DFT results

Within DFT-r2SCAN, CaHfN2 (space group I41/amd) is found to have an enthalpy of formation of -1.7 eV atom⁻¹. Within r²SCAN+rVV10, B7O2N5F2 (space group P2_1, no. 4) is found to have an enthalpy of formation of -1.9 eV atom⁻¹. Within r²SCAN+U, Ba3HgMn2(SO4)6 (space group P312, no. 149) is found to have an enthalpy of formation of -2.1 eV atom⁻¹. Measurements on ThMo2O8 (phase not stated) find a formation enthalpy of -2742.2 kJ/mol, or -2.5837 eV/atom (298.15 K, solution calorimetry). ThMo2O8 (space group I4/m, no. 87) was studied in DFT-r2SCAN, where its enthalpy of formation equals -2.7 eV atom⁻¹.